Calculated properties

Formula	Case	Theory	Remark	Restoring force on the departing fragment at 131.8 fs [eV/Å]	Restoring force on the departing fragment at 154.3 fs [eV/Å]	Restoring force on the departing fragment at 178.3 fs [eV/Å]	Restoring force on the departing fragment at 200.8 fs [eV/Å]
surface of amorphous HfO2, initially bare, with 15.1 HF per nm² added	recoil ejection of HfF3 from the surface, E_recoil = 14.88 eV applied to HfF3 as a whole along the outward surface normal, 3 Hf-F surface bonds, Hf 1.54 Å below the topmost atom, 1.19 nm² cell, 0 K, single trajectory, desorbing fragment = kicked atoms and any ligands dragged along, minus those lost	r²SCAN molecular dynamics	may be off, as the trajectory didn't conserve energy well; a learned potential made the glass	3.05	1.73	-0.58	3.25